Calculated properties

* the gas-phase ligand exchange RuCl2(CO)3 + Zn(C2H5)2 → Ru(C2H5)Cl(CO)3 + Zn(C2H5)Cl: PBE0-D3(BJ)//ωB97X-D3(BJ) (remark: not checked against measurements) enthalpy change of the reaction at 298 K -107.3 kJ/mol
* gas-phase reaction RuCl₄ + H₂O₂ → Ru(OOH)Cl₃ + HCl: ωB97M-V//ωB97X-D3(BJ) (remark: this method missed its lab check on transition metals' reaction enthalpies; a ground state's spin is unsure) enthalpy change of the reaction at 298 K -6.0 kJ/mol, reaction Gibbs energy ΔrG at 100 °C and 1 bar -4.4 kJ/mol, reaction Gibbs energy ΔrG at 200 °C and 1 bar -4.2 kJ/mol, reaction Gibbs energy ΔrG at 300 °C and 1 bar -4.2 kJ/mol, reaction Gibbs energy ΔrG at 400 °C and 1 bar -4.4 kJ/mol
* gas-phase reaction MoOCl₃ + HN(CH₃)₂ → MoO(N(CH₃)₂)Cl₂ + HCl: PW6B95-D3(BJ)//ωB97X-D3(BJ) (remark: the same calculation in ωB97M-V missed its lab check on transition metals' reaction enthalpies) enthalpy change of the reaction at 298 K -1.7 kJ/mol
* the gas-phase protolysis GeCl3NH2 + NH3 → GeCl2(NH2)2 + HCl: PW6B95-D3(BJ)//ωB97X-D3(BJ) enthalpy change of the reaction at 298 K 40.9 kJ/mol
* gas-phase reaction Si(OCH₃)₄ + CH₃CH₂OH → Si(OCH₂CH₃)(OCH₃)₃ + CH₃OH: PBE0-D3(BJ)//ωB97X-D3(BJ) enthalpy change of the reaction at 298 K -1.7 kJ/mol
* the gas-phase protolysis SiH(N(CH3)2)3 + HI → SiI(N(CH3)2)3 + H2: r2SCAN-D4//ωB97X-D3(BJ) enthalpy change of the reaction at 298 K -95.0 kJ/mol
* homogeneous gas reaction Si(CH₃)₄ + GeH₂ → CH₃GeH₂Si(CH₃)₂CH₃ (bond insertion): r2SCAN-D4//ωB97X-D3(BJ) enthalpy change of the reaction at 298 K -167.9 kJ/mol
* gas-phase reaction MoHCl₃ + H₂ → MoH₂Cl₂ + HCl: r2SCAN-D4//ωB97X-D3(BJ) (remark: the same calculation in ωB97M-V missed its lab check on transition metals' reaction enthalpies) enthalpy change of the reaction at 298 K 140.6 kJ/mol
* ligand-exchange pathway from RhH₂F₄ + AlH₃ to RhH₃F₃ + AlH₂F in the gas phase: CCSD(T)//ωB97X-D3(BJ) (remark: not checked against measurements; a species has a lower, rearranged form; a species is a high-lying quartet, not what would really form) enthalpy change of the reaction at 298 K -339.2 kJ/mol
* gas-phase reaction W(CH₃)₆ + CH₃OH → W(CH₃O)(CH₃)₅ + CH₄: PBE0-D3(BJ)//ωB97X-D3(BJ) (remark: the same calculation in ωB97M-V missed its lab check on transition metals' reaction enthalpies) enthalpy change of the reaction at 298 K -152.5 kJ/mol
* gas-phase reaction CH2CCHCHCHCCH → CH2CCCHCHCCH + H: optB88-vdW//PBE0-D3(BJ) (remark: not checked against measurements) reaction enthalpy ΔrH at T = 298 K 338.3 kJ/mol
* ligand-exchange pathway from BH₂Br + SiH₄ to BH₃ + SiH₃Br in the gas phase: r2SCAN-D4//ωB97X-D3(BJ) (remark: not checked against measurements) enthalpy change of the reaction at 298 K 9.3 kJ/mol